Simulation summary

crystal  symmetry  system  method  result
Bi₄Ga₄Se₈TeS₃  Pm, no. 6  -  rev-vdW-DF2  formation energy -0.4 eV/atom
Ba₂Ag₄Sn₃Bi  P-4m2, no. 115  -  PET-OMAD-S (machine-learned potential)  lowest optical phonon at the zone centre (negative if imaginary) 12.58 cm⁻¹
Sc₄AsTe₄  C2/m, no. 12  -  HSEsol  volume 25 Å³/atom
Co₄Ni₃Ga  I4/mmm, no. 139  on the lattice of Pt4Ni3Ga  DFT-PBEsol  density of states within about 0.2 eV of the Fermi level 1.710 states/eV per atom; spin polarisation near the Fermi level -76.22 %; largest spin moment on one atom 1.676 μB; orbital moment of the most magnetic element 0.121 μB